Computed values

* cubic diamond (C), Zn_i defect, charge +2, no free-carrier scattering, 1e20 defects/cm³: HSE06 (partly with r2SCAN force constants) + T-matrix and Boltzmann transport (remark: the same calculation in r2SCAN missed its lab check on dopants that give free carriers; may not be converged in the phonon mesh; from a small supercell, whose images affect the defect strongly) κ_lat at 300 K with defect-induced IFC changes alone (defect mass set to zero) 478 W/m·K
* 3C-SiC [F-43m], Bi on Si's site, charge +1, no free-carrier scattering, 1e20 defects/cm³: HSE06 (partly with r2SCAN force constants) + T-matrix and Boltzmann transport (remark: the same calculation in r2SCAN missed its lab check on dopants that give free carriers; the defect's scattering is probably a little low; from a small supercell, whose images affect the defect strongly) LTC at 300 K with the defect modelled solely by changes in interatomic force constants 385 W/m·K
* wurtzite AlN, O_N defect, charge -1, O relaxed off the site, no free-carrier scattering, 1e20 defects/cm³, averaged over directions: r2SCAN + T-matrix and Boltzmann transport (remark: this method missed its lab check on dopants that give free carriers; the defect's scattering is probably a little low) kL (T = 300 K, boundary scattering length 20 nm) 28.1 W/m·K, kL (T = 300 K, boundary scattering length 100 nm) 57.1 W/m·K, kL (T = 300 K, boundary scattering length 1000 nm) 86.3 W/m·K